First-principles data

NbRh$_2$ (space group Fd-3m), with the lattice vectors of NbCo$_2$; r2SCAN-L; electronic density of states near the Fermi level (within about 0.2 eV) 1.153 states/eV per atom
CoIr$_3$Ge$_2$ (space group P-6m2), with the lattice vectors of PtIr$_3$Ge$_2$; GGA-PBEsol; electronic density of states near the Fermi level (within about 0.2 eV) 0.672 states/eV per atom
USiS (space group P4/nmm), +1.6% (001) biaxial strain; LDA (VWN); electronic density of states near the Fermi level (within about 0.2 eV) 1.755 states/eV per atom; spin polarization around the Fermi energy 62.21 %; largest local magnetic moment (spin contribution) 1.410 μB
SrNiMnGe$_2$ (space group I-4m2), -1.5% biaxial strain in (110), no Poisson relaxation; GGA-PBEsol; electronic density of states near the Fermi level (within about 0.2 eV) 0.700 states/eV per atom; spin polarization around the Fermi energy 8.64 %; largest local magnetic moment (spin contribution) 2.613 μB; E$_{strain}$ 4.889 meV atom⁻¹; mean in-plane normal stress in the tension-positive convention -2.786 GPa
MgSc2Ir (space group P4/mmm), -0.5% biaxial strain in the (110) plane; HSE12s; electronic density of states near the Fermi level (within about 0.2 eV) 0.359 states/eV per atom; average v$_F$ 6.630 10⁵ m/s
Pd$_3$C (space group P6$_3$22); LDA; electronic density of states near the Fermi level (within about 0.2 eV) 0.420 states/eV per atom
B2 RhAl (space group Pm-3m), +2% biaxial strain in (110), no Poisson relaxation; HSEsol; electronic density of states near the Fermi level (within about 0.2 eV) 0.187 states/eV per atom; average v$_F$ 7.802 10⁵ m/s
Pd$_2$B (space group Pnnm), -0.8% uniaxial strain parallel to [010]; SCAN+rVV10; electronic density of states near the Fermi level (within about 0.2 eV) 0.262 states/eV per atom
ψ-Au$_3$In$_2$, -0.8% (10-10) biaxial strain; GGA-PBEsol; electronic density of states near the Fermi level (within about 0.2 eV) 0.269 states/eV per atom; E$_{strain}$ -0.143 meV atom⁻¹; mean in-plane normal stress in the tension-positive convention -0.109 GPa
Y$_2$BiO$_2$ (space group I4/mmm), under an applied pressure of 2.5 GPa; HSE06; electronic density of states near the Fermi level (within about 0.2 eV) 0.099 states/eV per atom
fcc Rh, +1.2% uniaxial strain parallel to [111]; r²SCAN; electronic density of states near the Fermi level (within about 0.2 eV) 1.282 states/eV per atom; average v$_F$ 6.218 10⁵ m/s; E$_{strain}$ 3.067 meV atom⁻¹; uniaxial stress (+ tensile, − compressive) 5.749 GPa
Zn2BiI (space group P4/mmm); GGA-PBEsol; electronic density of states near the Fermi level (within about 0.2 eV) 0.326 states/eV per atom; average v$_F$ 8.929 10⁵ m/s; elastic stiffness coefficient c$_{11}$ 46.71 GPa; elastic stiffness coefficient c$_{12}$ 73.62 GPa; elastic stiffness coefficient c$_{13}$ 21.52 GPa; elastic stiffness coefficient c$_{33}$ 102.3 GPa
211 MAX phase V$_2$AlC; LDA; electronic density of states near the Fermi level (within about 0.2 eV) 0.567 states/eV per atom
IrPdGe (space group P4/nmm), +2% (100) biaxial strain; GGA-PBEsol; electronic density of states near the Fermi level (within about 0.2 eV) 0.692 states/eV per atom; mean in-plane normal stress in the tension-positive convention 4.284 GPa
BeCo2Si (space group P4/mmm); LDA; electronic density of states near the Fermi level (within about 0.2 eV) 0.403 states/eV per atom; average v$_F$ 2.719 10⁵ m/s
FeV$_2$TeS$_5$ (space group Cm); r²SCAN; electronic density of states near the Fermi level (within about 0.2 eV) 0.275 states/eV per atom; largest local magnetic moment (spin contribution) 2.674 μB
LiSc2CSn (space group P4/mmm); LAK; electronic density of states near the Fermi level (within about 0.2 eV) 0.370 states/eV per atom
SrPd$_2$AsP$_3$ (space group Imm2), -0.8% (010) biaxial strain; mBEEF; electronic density of states near the Fermi level (within about 0.2 eV) 0.173 states/eV per atom; E$_{strain}$ 1.506 meV atom⁻¹; mean in-plane normal stress in the tension-positive convention -1.511 GPa
AgCu$_2$In$_5$ (space group Cm), -2.4% (001) biaxial strain; rMS-RPBEl (remark: doubtful: the k-mesh, or the interpolation on it, may be too coarse); electronic density of states near the Fermi level (within about 0.2 eV) 0.334 states/eV per atom
Mn$_2$Au$_3$ (space group I4/mmm); TM; electronic density of states near the Fermi level (within about 0.2 eV) 0.395 states/eV per atom; spin polarization around the Fermi energy -21.75 %; largest local magnetic moment (spin contribution) 3.879 μB
corundum-type V$_2$O$_3$, under an applied pressure of 3 GPa; r²SCAN; electronic density of states near the Fermi level (within about 0.2 eV) 0.524 states/eV per atom; spin polarization around the Fermi energy 100 %; largest local magnetic moment (spin contribution) 1.901 μB; vs experimental value: V2O3 (R-3c) at ambient pressure: ordered moment 1.2 μB (for V)
Ni$_2$AuAl$_5$ (space group P2); r²SCAN; electronic density of states near the Fermi level (within about 0.2 eV) 0.290 states/eV per atom
TiS$_2$ (space group P6$_3$/mmc); LDA; electronic density of states near the Fermi level (within about 0.2 eV) 0.434 states/eV per atom
TaW$_2$ (space group Cmmm); GGA-PBEsol; electronic density of states near the Fermi level (within about 0.2 eV) 0.425 states/eV per atom